Computed values

Calculations on triclinic SbI3Cl8 in P-1, No. 2 (+1% uniaxial deformation along [100], cell otherwise fixed) with optB88-vdW (remark: doubtful) yield a harmonic mean of the directional hole effective masses of 3.201 m_e.
With DFT (PBEsol), we obtain for trigonal HfMoN2 in P-3m1, No. 164 a mean density of states in a window of roughly ±0.2 eV centred on E_F of 0.284 states/eV per atom.
With MACE-MPA-0 (machine-learned potential), we obtain for hexagonal ZrWO2 in P-6, No. 174 (P = 2 GPa) (remark: doubtful: it relaxed to a cell whose proportions differ from the given one's by over 8%) a V/N of 13 A^3/atom.
With DFT (PBEsol), we obtain for cubic BaCdFeH6 in F-43m, No. 216 (in the BaSrFeH6 lattice) a lowest q = 0 optical phonon frequency ν_opt (minus sign if imaginary) of -64.50 1/cm and an average electronic part of the relative permittivity of 8.121.